Calculated properties

With r2SCAN, we obtain for an O atom (bonded to 4 Zn; 3.19 Å from the defect) at an O vacancy holding one H (charge +1; as H on metal; the missing O was bonded to 1 Ga and 3 Zn; nearest metals Zn at 1.7 Å, Zn at 2.1 Å, Ga at 2.7 Å, Zn at 2.7 Å and Ga at 3.5 Å) in amorphous In-Ga-Zn oxide (In:Ga:Zn = 1:3:6) (remark: not checked against measurements; a learned potential made the glass; without the cell's charged background, about 0.2 eV higher per unit of positive charge; with the core hole its sign may differ) an O 1s BE shift (initial state only) vs. mean O BE of the defect-free film of 0.56 eV and an initial-state ΔBE(O 1s) vs. the same atom without the defect of 0.10 eV.
Calculations on substitutional Nb at the Ni site 0.1 Å below the Ni/Si-terminated NiSi(010) surface (axis convention b < a < c) with r2SCAN+rVV10 on rescaled rev-vdW-DF2 geometries (remark: the same calculation in rev-vdW-DF2 missed its lab check on pure metals) yield an E_f(Nb_Ni) vs. solid Nb and FM bulk Ni of 0.72 eV and a segregation energy E_seg with respect to the same type of site at a depth of 5.0 Å (negative if this site is favoured) of -1.40 eV.
Calculations on the reaction NH3* → NH2* + H* on Rh(111) precovered with 1.9 (MeCp) per nm² (1.57 nm² cell) with harmonic transition-state theory on RPBE//rev-vdW-DF2 yield a base-10 logarithm of the forward reaction rate constant in s⁻¹ at 200 °C of 2.3, a base-10 logarithm of the forward reaction rate constant in s⁻¹ at 300 °C of 4.2, a base-10 logarithm of the forward reaction rate constant in s⁻¹ at 400 °C of 5.5, a log10 of the backward rate constant in site⁻¹ s⁻¹ at 300 °C and unit coverages of 5.3 and a log10 γ (reaction probability per gas-phase collision with the surface, no blocking by the layer, 300 °C) of -10.2.
With rev-vdW-DF2//r2SCAN+rVV10, we obtain for the reaction Zr* + 4 F* + 3 Zn(C2H5)2(g) → Zr vacancy + ZrF(C2H5)3(g) + 3 ZnF(C2H5)(g) at a top Zr atom (originally bonded to 6 F) on (-111) face of β-ZrF4 (surface unit cell of 1.80 nm²) (remark: r2SCAN+rVV10 missed its lab check on which materials etch) a ΔE_overall per atom removed of 5.68 eV.
With r2SCAN, we obtain for interstitial N at the Si core of the Frank partial of vacancy type in SiC (space group P63mc) (4H polytype, Burgers vector 1/4[0001], line along ⟨11-20⟩, fault plane (0001), lowest core structure found, one defect per 12.3 Å of line) a nearest-neighbor distance of N in bulk, q = 0 of 1.38 Å, a Lowdin charge of N, bulk defect in charge state 0 of -0.73 e, a Hirshfeld μ(N), bulk site, charge state 0 of 0.10 Bohr magnetons and a bulk defect relaxation volume (q = 0) of 11.4 Å3.
Calculations on an O atom (bonded to 1 In, 1 Ga and 2 Zn; 2.79 Å from the defect) at an O vacancy holding one H (charge -1; as H on metal; the missing O was bonded to 2 Ga and 2 Zn; nearest metals Ga at 1.6 Å, Zn at 1.7 Å, Zn at 2.0 Å, Ga at 2.5 Å and Zn at 3.4 Å) in amorphous InGaZnO4 (cooled at 3 K/ps) with r2SCAN (remark: such values missed their lab check; a learned potential made the glass; it may ionize in a larger cell; metals trap two of the electrons, and in HSE06 such forms are almost never as stable as charge +1; the sign means little, as η is near 1) yield a C_Q(¹⁷O) of 2.52 MHz and an EFG asymmetry parameter η of 0.93.
With r2SCAN+rVV10, we obtain for antipolar o-Hf0.5Zr0.5O2 (Pbca) with 12.5% Ga cation substitution compensated by 3.12% vacancies on the O sublattice (polar-phase (001) in-plane lattice, ε_∥ = +2%, this phase in its lowest-energy epitaxial orientation, single quasirandom Hf14Zr14Ga4O62 supercell) a volume per cation of 33.56 Å3 and a mean in-plane stress (tensile positive) of 8.2 GPa.
Calculations on the Si–N complex (Si_{In}–N_{P}) in zinc-blende InP (space group F-43m, No. 216) (charge +1, C3v symmetry, local vibrational mode: the 5th highest of 6, in a phonon gap) with r2SCAN (remark: its lab check passed, but had no case like this) yield a ²⁸Si→³⁰Si isotope shift of the harmonic frequency for the defect's Si atom of -2.1 1/cm and a change in harmonic vibrational frequency on ¹⁵N labelling of the ¹⁴N atom of the defect of -0.9 1/cm.
With PBEsol + defect scattering theory, we obtain for interstitial O next to a vacancy of Ru in RuAl (space group Pm-3m) (in a hole beside the vacant site) (remark: not checked against measurements) a specific residual resistivity (dilute limit) of 10.5 μΩ cm per at.%.
With HSE06, we obtain for Co on Al's site in Al2SbAs (space group P-4m2) (an ordered alloy) (remark: this method missed its lab check) a maximum stable charge state, q_max of 0.00 e and a lowest stable net charge of -1 e.
Calculations on the Si–La complex (Si_{Hf}–La_{Zr}) in ordered Hf0.5Zr0.5O2 (space group Pc, No. 7) (polar orthorhombic phase, Hf and Zr in alternate (001) planes, charge -1, C1 symmetry, local vibrational mode: the highest of 3, mainly a stretch of O-Si) with RPBE at r2SCAN's lattice (remark: its lab check passed, but had no case like this) yield an ω_harm of 826 1/cm.
With rev-vdW-DF2, we obtain for the band of the N-H stretch of NH bonded to two Mo and N (one mode per cell) at the reacting site after the step N2H4 → NHNH2* + H* (N2H4 dissociates at a bond to H) on Mo(110) covered by half a monolayer of O in 3-fold hollow sites with (2×1) periodicity (1.1 nm² supercell) (remark: the product may have lower forms) a d_avg of the bonds involved in the stretching mode of 1.032 Å.
With HSE06 on r2SCAN geometries, we obtain for an O atom (bonded to 4 Zn; 2.88 Å from the defect) at an O vacancy with one H 2.4 Å away (charge -1; as H on metal; the missing O was bonded to 4 Zn; the metals nearest to the vacant site are Zn at 1.6 Å, Zn at 1.6 Å, Zn at 1.8 Å, Zn at 2.3 Å and Zn at 3.2 Å) in a-Ga-Zn-O (cation ratio Ga:Zn = 1:5) (remark: such values missed their lab check; a learned potential made the glass; the structure isn't a minimum in HSE06; it may ionize in a larger cell; metals trap two of the electrons, and in HSE06 such forms are almost never as stable as charge +1) a C_Q(¹⁷O) of -2.11 MHz.
With r2SCAN+rVV10, we obtain for the reaction O-H* + O-Y(MeCp)2* → (O)2Y(MeCp)* + MeCpH (later ligand exchange; following O-H* + Y(MeCp)3 → O-Y(MeCp)2* + MeCpH; the grafted Y is bonded to one O and one OH of the surface) on non-crystalline SiO2 bearing 4.1 surface OH groups per nm² (1.45 nm² surface cell) (remark: not checked against measurements; one patch of a glass that a learned potential made) an energy of reaction including desorption of the gaseous product of 1.89 eV, a ΔE_rxn,sep at the best site found of 1.24 eV, an energy change to the adsorbed products, before desorption of 0.01 eV and an energy required to desorb the gaseous product of 1.89 eV.
With rev-vdW-DF2, we obtain for an ordered monolayer of the sulfonic acid C4H10O3S (R-SO3H → RSO3* + ½ H2, R = butyl) on clean Cu(100) single-crystal surface (Γ = 3.94 molecules nm⁻², 1/cell) (remark: this kind of calculation missed its lab check; such changes were mostly too negative) a WF shift vs. uncoated substrate of -2.01 eV.
Calculations on interstitial C near the interface of amorphous Al2O3 on amorphous InGa3Zn2O8 (0.8 Å into the amorphous InGa3Zn2O8 from interface 2, bonded to 1 Ga + 2 O at charge +2, bonded to 1 Ga + 1 In + 1 O at charge 0) with HSE06 (remark: one site in one model) yield a M_tot (spin) for charge state +2 of 0.00 Bohr magnetons, a d_min of the C atom (bond to O, q = +2) of 1.240 Å and an IAO-based partial atomic charge on C at total charge +2 of 0.34 e.
Calculations on Cd on Al's site in zinc-blende AlP (space group F-43m) with r2SCAN with HSE06 band edges + a polaron self-interaction correction (remark: may be too deep; this method missed its lab check) yield a (0/-1) thermodynamic transition level above the valence band edge of 0.64 eV and a (0/-1) thermodynamic transition level below the conduction band edge of 1.65 eV.
Calculations on Si-N bond scission by aqueous H3PO4 in Si(NHSiH3)2(NH2)-NH2 (a model cluster for Si3N4) (3 additional explicit water molecules, 1 M etchant, associative pathway, not the lowest path found) with LC-ωPBE-D3(BJ)/SMD//B3LYP-D4 (remark: this method missed its lab check; ωB97M-V's Si-N barriers are far below those from measured etch rates) yield an effective activation Gibbs energy at 25 °C (maximum rise above the lowest preceding minimum, reactants included) of 20.4 kJ/mol.
Calculations on an O atom (bonded to 3 Ga; 3.28 Å from the defect) at interstitial H (charge -1; as a hydroxyl; nearest metals Ga at 2.4 Å, In at 2.5 Å, In at 2.6 Å, Ga at 3.1 Å and In at 3.2 Å) in a-In-Ga-O (cation ratio In:Ga = 1:1) with LAK on r2SCAN geometries (remark: such values missed their lab check; a learned potential made the glass; metals trap two of the electrons, and in HSE06 such forms are almost never as stable as charge +1; includes a lasting rearrangement of the glass) yield a C_Q(¹⁷O) of 4.49 MHz.
With PBEsol, we obtain for the band of the bend of SiH bonded to three Si (4 modes per cell) at the reacting site after the step Si-H* + RuCp2 → Si-Ru(C5H5)* + CpH on Si(100)-(2×1), with one H on each dimer atom (1.2 nm² cell) (remark: not checked against measurements; the product may have lower forms) a per-cell infrared absorption intensity for light polarized normal to the surface of 0.4 km/mol.
With optB88-vdW//rev-vdW-DF2, we obtain for CH3CCHCCH* → CH2CCHCCH* + H* on the Sc/Si-terminated ScSi(010) surface (lattice constants c < a < b) (remark: not checked against measurements) a reaction energy E_rxn, non-interacting separate adsorbates of 0.10 eV.
With r2SCAN ΔSCF on r2SCAN+rVV10 geometries, we obtain for an I atom (in I3Si; bonded to Si) of reacted SiI4 (split into I3Si (on Ti) and I (on Ti)) on bare TiN (100) substrate (adsorbed at a surface density of 0.86 × 10¹⁴ per cm²) (remark: not checked against measurements; other products may be lower; a charge-transfer final state, so the main line may lie higher) an I 3d5/2 BE shift (after adding the work function of the surface without adsorbates, reference: I attached to Si in SiI4 vapor) of -3.61 eV and an electronic relaxation part of the work-function-corrected iodine 3d5/2 XPS shift vs. I attached to Si in SiI4 vapour (Φ of the adsorbate-free surface added) of -1.77 eV.
With ωB97M-V/SMD//B3LYP-D4, we obtain for F⁻ attack on a TiF3-OTi(OH)3 cluster representing TiO2 with Ti–O bond rupture in aqueous medium (pathway with the entering group first bound to the metal, at 1 M etchant with 3 more explicit waters) (remark: this method missed its lab check; includes the metal's uptake of water; the metal may hold too few waters; forms with a further bridge, which can be much lower, were left out) an electronic energy of the pre-reaction complex with respect to the separated reactants of -129.8 kJ/mol, an electronic energy of the first transition state (Ti–F bond formation with hydrogen transfer) with respect to the isolated reactants of -96.8 kJ/mol and an electronic energy, with respect to the isolated reactants, of the second intermediate with the bond unbroken and a new group other than H2O bound to the metal centre of -149.0 kJ/mol.
Calculations on one Ni interstitial in porous carbon-doped oxide (SiCOH) with a methyl-to-Si ratio of 2/3 (q = +1, ensemble mean over amorphous models, lowest-energy site in each) with r2SCAN (remark: this method missed its lab check; the glass is a bond-switching model) yield a nearest-neighbour distance from Ni of 2.03 Å.
Calculations on the gas-phase ligand exchange Ti(CH3)Cl3 + SiH3N(CH3)2 → Ti(N(CH3)2)Cl3 + SiH3CH3 with transition-state theory with Eckart tunneling on PBE0-D3(BJ)//ωB97X-D3(BJ) (remark: not checked against measurements) yield a log10 of the high-pressure-limit rate constant (cm³ molecule⁻¹ s⁻¹) at 100 °C of -24.8, a log10 of the high-pressure-limit rate constant (cm³ molecule⁻¹ s⁻¹) at 200 °C of -23.2, a log10 of the high-pressure-limit rate constant (cm³ molecule⁻¹ s⁻¹) at 300 °C of -22.1 and a log10 of the high-pressure-limit rate constant (cm³ molecule⁻¹ s⁻¹) at 400 °C of -21.4.
Calculations on substitutional Cl on the As site (Cl_{As}) in zinc-blende GaAs (space group F-43m, No. 216) (N↑ − N↓ equivalent to 1 μB at q = +1 and 0 μB at q = 0) with HISS (remark: one charge is never the lowest (negative U); from an extrapolated curve; such values missed their lab check) yield an E(q = +1, R_eq of q = 0) − E(q = +1, R_eq of q = +1) of 1.42 eV.
With r2SCAN, we obtain for an In atom (with a share of the trapped electrons; neighbours O at 2.16, 2.18, 2.21, 2.32 and 2.43 Å; nearest metal In at 2.83 Å; 2.75 Å from the defect) at interstitial H (charge -1; as a hydroxyl; nearest metals In at 2.5 Å, In at 2.6 Å, In at 2.8 Å, In at 2.8 Å and In at 3.0 Å) in amorphous In2O3 (remark: not checked against measurements; a learned potential made the glass; it may ionize in a larger cell; metals trap two of the electrons, and in HSE06 such forms are almost never as stable as charge +1; includes a lasting rearrangement of the glass; without the cell's charged background, about 0.2 eV higher per unit of positive charge; with the core hole its sign may differ) an In 1s BE shift (initial state only) vs. mean In BE of the defect-free film of 0.40 eV and an initial-state ΔBE(In 1s) vs. the same atom without the defect of 0.24 eV.
With PBEsol in Quantum ESPRESSO on r2SCAN+rVV10 geometries, we obtain for an unsupported ultrathin film of rutile-phase SnO2 (P42/mnm) consisting of 3 cation planes parallel to (101) (zero adsorbate coverage) (remark: not checked against measurements) a surface energy σ (mean of both faces) of 1.57 J m⁻².
Calculations on the etch step (*Ge)GeBr3 + HF(g) + H2O(g) → *GeH + GeBr3F(g) + H2O(g) (HF breaking the last Ge-Ge back bond, with H2O as the proton's relay) on Ge(111) surface with each topmost Ge atom bonded to one H atom (1.25 nm² supercell) with HSE06-D3(BJ)//r2SCAN+rVV10 (remark: its k-points omit Γ, so the gap may be too wide) yield a lowest unoccupied eigenvalue of the reacted slab, referenced to the vacuum level, with no gas-phase products present of -3.05 eV.
With r2SCAN on PBEsol geometries, we obtain for substitutional W on the Al site at the 1/2⟨110⟩ 60° dislocation in Al (space group Fm-3m, No. 225) (b = 1/2⟨110⟩, line direction ⟨110⟩, slip plane (111), defect spacing of 8.5 Å along the line) (remark: this method missed its lab check; only the best place tried, as it's hardly bound or is repelled) a defect–dislocation binding energy, positive for attraction of -0.01 eV.
With r2SCAN with semicore states, we obtain for an O atom (bonded to 4 Zn at 2.01 to 2.11 Å) in amorphous In-Zn oxide (In:Zn = 1:5) (defect-free, quenched sample 6) (remark: such values missed their lab check; a learned potential made the glass) a C_Q(¹⁷O) of 2.72 MHz.
With unimolecular rate theory on ωB97M(2)//PBE0-D3(BJ), we obtain for gaseous Ru(Me-amd)2(CO)2 (10 Pa in 100 Pa of N2, Me-amd: N,N'-dimethylacetamidinate) (remark: the same calculation in ωB97M-V missed its lab check on main-group rates) an upper bound on the total one-step unimolecular decomposition rate constant, as log10(k/s⁻¹), at 100 °C of -6.8, an upper bound on the total one-step unimolecular decomposition rate constant, as log10(k/s⁻¹), at 200 °C of -1.5, an upper bound on the total one-step unimolecular decomposition rate constant, as log10(k/s⁻¹), at 300 °C of 2.0 and an upper bound on the total one-step unimolecular decomposition rate constant, as log10(k/s⁻¹), at 400 °C of 4.4.